{"compound": "vacuum-separated HfO2 (110) slab containing 8 cation layers and constructed from the monoclinic structure (space group P21/c)", "system": "with 3 NH3 taken up on each face per 38 Å² cell", "method": "r2SCAN+rVV10", "remark": "not checked against measurements", "bulk-referenced out-of-plane strain between cation planes 1 and 2 (labeled from the surface, two-face average) [%]": -4.8, "bulk-referenced out-of-plane strain between cation planes 2 and 3 (labeled from the surface, two-face average) [%]": 1.8, "bulk-referenced out-of-plane strain between cation planes 3 and 4 (labeled from the surface, two-face average) [%]": -1.3, "bulk-referenced out-of-plane strain between cation planes 4 and 5 (labeled from the surface, two-face average) [%]": 0.7}
{"compound": "free-standing (100) slab of antipolar orthorhombic (Pbca) Hf0.5Zr0.5O2 with 6 cation layers", "system": "indexed on a 10.0 × 5.2 × 5.1 Å cell, Hf and Zr in alternate planes, in-plane lattice relaxed, with areas as cut, bare", "method": "r2SCAN+rVV10", "remark": "this method missed its lab check", "bulk-referenced out-of-plane strain between cation planes 1 and 2 (labeled from the surface, two-face average) [%]": -2.5, "bulk-referenced out-of-plane strain between cation planes 2 and 3 (labeled from the surface, two-face average) [%]": 0.1, "bulk-referenced out-of-plane strain between cation planes 3 and 4 (labeled from the surface, two-face average) [%]": -0.4}
{"compound": "substrate-free ZrO2 film with a thickness of 8 cation layers, cut parallel to the (011) plane of the polar Pca21 crystal", "system": "polar axis c, with 1 × (OH⁻ added on the positive face and H⁺ added on the negative face) per 38 Å² cell", "method": "r2SCAN+rVV10", "remark": "not checked against measurements", "percent change in the distance between cation planes 1 and 2 with respect to the bulk (counting from the positively polarized surface) [%]": -22.5, "percent change in the distance between cation planes 2 and 3 with respect to the bulk (counting from the positively polarized surface) [%]": 11.1, "percent change in the distance between cation planes 3 and 4 with respect to the bulk (counting from the positively polarized surface) [%]": -3.4, "percent change in the distance between cation planes 4 and 5 with respect to the bulk (counting from the positively polarized surface) [%]": 2.9, "percent change in the distance between cation planes 5 and 6 with respect to the bulk (counting from the positively polarized surface) [%]": -2.5, "percent change in the distance between cation planes 6 and 7 with respect to the bulk (counting from the positively polarized surface) [%]": 5.0}